First-principles data

At the hybrid DFT (HSE06) level, the N-Fe pair (N_i–Fe_Ga) in wurtzite gallium nitride [P63mc, hexagonal] (charge +2, spin 2, about C1 symmetry, nucleus: Ga with 4 N at 1.93 to 1.96 Å, 3.2 Å from the atom with the most spin, mean of 2 alike) (remark: may be spin-contaminated; the isotropic part lacks core polarization) shows a smallest-magnitude principal value of the ⁶⁹Ga hyperfine tensor of 6.30 MHz, a gallium-69 hyperfine parameter along the principal axis of second-strongest coupling of 7.04 MHz and a principal value of A(⁶⁹Ga) with the greatest magnitude of 10.9 MHz.